## CuIn (P63/mmc)
r²SCAN results
net magnetic moment: 0.00 μB per atom

## SrPd3Be2 (P6/mmm)
GGA-PBEsol results
net magnetic moment: 0.00 μB per atom